ThOsCl in P$\bar{3}$m1 by r2SCAN+rVV10 -> density 9.64 g/cm3, energy relative to competing phases 57 meV atom⁻¹, energy of cohesion 6.62 eV per atom, DOS at the Fermi level 0.56 per eV per atom
PbLaO2Cl in Cmcm by G₀W₀@r2SCAN (with r2SCAN's spin-orbit coupling added) -> calculated minimum direct band gap (G0W0+SOC) 5.14 eV, calculated difference between the direct and fundamental band gaps (G0W0+SOC) 0.67 eV
Sc$_2$Ir$_4$PtAlB$_2$ in P4/mbm by DFT (r2SCAN) -> volume per atom 13.4 Å^3/atom
Sr$_2$YTaO$_6$ in I4/m by PBEsol, harmonic -> minimum PBEsol ω$_{opt}$ at Γ (< 0 if imaginary) -97 cm-1, ω$_{max}$(Γ) (PBEsol, no NAC) 811 cm-1, lowest phonon frequency at cell-doubling q-points (PBEsol, negative if imaginary) -74 cm-1, most negative imaginary-mode wavenumber calculated with the PBEsol functional (0 if none) -97 cm-1, upper edge of the PBEsol phonon spectrum 812 cm-1
Cu$_3$AgP$_8$ in P$\bar{1}$ by hybrid DFT (HSE06) -> calculated minimum vertical gap between the valence and conduction bands 1.58 eV, density 4.48 g/cm3
In$_3$GaS$_4$ in P$\bar{6}$m2 by DFT (r2SCAN) (remark: the crystal is unstable) -> energy change ΔE on losing sulfur as a solid 1.36 eV per S atom
Ac$_2$ThSnSe$_3$ in Cc by r2SCAN+rVV10 -> E$_{form}$ -1.79 eV per atom
La$_3$AgCd$_3$Sn$_2$ in P$\bar{6}$2m by DFT (r2SCAN) -> density 7.49 g/cm3, energy relative to competing phases -13 meV atom⁻¹, energy of cohesion 3.35 eV per atom, DOS at the Fermi level 0.33 per eV per atom